Calculated properties

Calculations on Al1 Li1 O8 Se2 (C2/m) with DD-r2SCANH yield a calculated E$_g$ of 7.36 eV.

Calculations on manganous sulfide (Cmc2$_1$, no. 36) with B3PW91 yield a calculated E$_g$ of 3.68 eV.